DFT results

Within DD-r2SCANH with spin-orbit coupling, Cu₂MgSSiTe₃ (space group Cm) is found to have an excess of the least direct gap over the band gap by DD-r2SCANH of 0.05 eV. Within DD-r2SCANH with spin-orbit coupling, wurtzite-derived N₃PZn₂ is found to have an excess of the least direct gap over the band gap by DD-r2SCANH of 0.80 eV.